First-principles data

According to PET-OMAD-S (machine-learned potential), Sn5Ge6C (P3m1, no. 156) has a cell volume per atom of 25.6 Å^3/atom.